Computed values

1. monoclinic Ag3O(SO4) (Cc): r²SCAN volume 14.6 A^3/atom